First-principles data

## W4Nb(100) slab (space group C2/m), t_film = 6.5 Å
HSE06 results
work function: 4.33 eV

## Pd6AuZn2, (010) film, about 11 Å thick ({001} on the underlying tetragonal axes), with Pt for the outermost Pd
HISS results
work function: 5.69 eV